First-principles data

VRu2Zn [P4/mmm, tetragonal] (-1.5% [110] uniaxial strain) was studied in HSE03, where its near-Fermi-level density of states (DOS, window half-width ≈ 0.2 eV) equals 0.516 states/eV per atom, its mean Fermi speed equals 4.395 10⁵ m/s, its energy relative to the unstrained structure equals 2.943 meV/atom and its σ (uniaxial, tension positive) equals -4.737 GPa. Within r²SCAN+rVV10, TiV2CN2 [P3m1, trigonal] (remark: doubtful: the cells may be in different spin or electronic states, so their differences needn't come from the stated change) is found to have a near-Fermi-level density of states (DOS, window half-width ≈ 0.2 eV) of 0.464 states/eV per atom. Within HSE06, Nb3C2 [P4/mbm, tetragonal] is found to have a near-Fermi-level density of states (DOS, window half-width ≈ 0.2 eV) of 0.343 states/eV per atom. Within LDA, L12 NbRu3 [Pm-3m] (-2.4% biaxial strain in the (111) plane) is found to have a near-Fermi-level density of states (DOS, window half-width ≈ 0.2 eV) of 1.005 states/eV per atom, a mean Fermi speed of 5.248 10⁵ m/s, an energy relative to the unstrained structure of 34.91 meV/atom and an average in-plane stress (tensile positive) of -17.74 GPa.